DFT results

Calculations on MnSn (space group P6/mmm, no. 191) with DFT-PBEsol yield a density of states within about 0.2 eV of the Fermi energy of 0.532 states/eV per atom, a near-E_F spin polarization of -41.09 % and a maximum spin magnetic moment on a single atom of 2.278 Bohr magnetons.